BePt₈ (I4/mmm), (411) facet by r2SCAN → WF 5.45 eV
X1-Lu₂SiO₅ by r²SCAN+rVV10 → net magnetization 0.00 μ_B/atom
Mn₃P₂O₈ (P2₁/c), (100) facet by r²SCAN+U → surface energy γ 0.53 J m⁻²
Pt₇Ni₂Co (P2/m) by r2SCAN → formation energy per atom -0.09 eV/atom
ZnDyAsO (R-3m) by r²SCANh (remark: 4f moments left out) → net magnetization 0.00 μ_B/atom
Sc5As2Se (P4/nmm) by r2SCAN → density ρ 4.70 g/cc, energy relative to competing phases 24 meV per atom, cohesion energy 4.83 eV/atom, DOS at E_F 0.58 per eV per atom
Sc2IF5 (P4/mbm) by a fit to the RPA's screening (on r²SCAN's bands) → inverse screening length 1.21 Å⁻¹
Mo6Ni16As7 (Fm-3m), (100) surface, no spin by r2SCAN → surface energy γ 1.70 J m⁻²